Within PBE, ordered Ga0.5Al0.5N (space group P3m1, no. 156) (at the lattice parameters of InAlN2) is found to have a computed lowest direct bandgap of 1.485 eV.

Within MS2, otavite (CdCO3) (space group R-3c) (+1.5% biaxial strain in the (0001) plane) is found to have a hole effective mass (harmonic mean over directions) of 1.638 m_0.

the potassium gallium fluoride KGaF4 (space group I4/mcm, no. 140) was studied in PBE, where its mass per unit volume equals 3.203 g cm⁻³.

CuGe3Te4 (space group Cmmm, no. 65) ([001] axis strained uniaxially by -0.8%) was studied in PBE, where its volume equals 25.1 Å³ per atom.

Measurements on Mg3O6Te (R-3) find a density of 4.47 g/cm³ (rhombohedral Mg3O6Te type, X-ray density) and a = 8.615, c = 10.315 Å (single crystal, X-ray diffraction). Mg3O6Te (space group R-3, no. 148) was studied in PBEsol, where its mass per unit volume equals 4.442 g cm⁻³, its ⟨dNN⟩ equals 1.961 Å, its unit cell dimension a equals 8.610 Å, its lattice parameter c equals 10.36 Å and its average Mg-site bond length (6 nearest neighbors) equals 2.122 Å.

Within PBE, MnP-type GePd (space group Pnma, no. 62) ([001] axis strained uniaxially by -2.25%) (remark: doubtful: the k-mesh, or the interpolation on it, may be too coarse) is found to have a density of states within about 0.2 eV of the Fermi energy of 0.245 states/eV per atom.

In the lab, unstrained CSi (6H, P63mc) shows an electron mass of 0.69 m_e. moissanite-6H (CSi) ([11-20] axis strained uniaxially by +0.5%) was studied in GFN1-xTB (tight binding) (remark: doubtful), where its average electron effective mass equals 0.61 m_0.

A 2D sheet of Sb2SnTe4 (uniaxial strain of +3% in the sheet plane, transverse to the shortest primitive vector) was studied in PBEsol, where its ΔE vs. the undeformed cell equals 4.849 meV atom⁻¹ and its uniaxial membrane stress (negative in compression) equals 2.275 N/m.

Experiment gives In0.5Al0.5N (alloy, wurtzite, P63mc) an optical gap of 2.56 eV (film, sputtered on sapphire, degenerate n-type 10^20-10^21 cm-3, Burstein-Moss shifted). Within HSE06@PBE, ordered In0.5Al0.5N (space group P3m1, no. 156) ([1-100], [0001] shear strain component = +3.6%) is found to have a computed lowest direct bandgap of 1.223 eV.

Within PBEsol, intermetallic MnNi (space group Amm2, no. 38) ([010] axis strained uniaxially by +3%) (remark: doubtful: the average over energy may be far from the value at the Fermi level itself, and can even change the other way) is found to have a density of states within about 0.4 eV of the Fermi energy of 1.243 states/eV per atom.

the manganese rhodium platinum boride Mn3Rh6Pt3B5 (space group P-62m, no. 189) was studied in PBE, where its highest spin moment of any atom equals 3.760 μ_B.

Within PET-MAD-S 1.6 (machine-learned potential), ordered Sc0.6In0.4N (space group I4/mmm, no. 139) is found to have a formation enthalpy of -1.30 eV atom⁻¹.

Sn (space group Pm-3m) was studied in PBE+D3(BJ), where its density of states within about 0.4 eV of the Fermi energy equals 0.555 states/eV per atom and its highest phonon frequency at q = 0 for the cell used in the calculation equals 119.8 cm⁻¹.

Within MACE-MPA-0 (machine-learned potential), the lead hafnium zirconium oxide Pb2HfZrO6 (space group P4/mmm, no. 123) (remark: without LO-TO splitting) is found to have an ω_max(Γ) of 740 cm⁻¹.

Within MACE-MPA-0+D3(BJ) (machine-learned potential), Mo2S3Se5W2 (space group Pm, no. 6) is found to have a volume of 19.6 Å³ per atom.

Within PBE, ordered Hf0.5Ti0.5O2 (space group P2/c, no. 13) (under uniaxial strain of +1% in the [001] direction, other dimensions fixed) is found to have a ⟨dNN⟩ of 1.952 Å, a shortest Ti–X distance (X in the first shell) of 1.905 Å and a distance from titanium to the furthest atom in its first coordination sphere of 2.096 Å.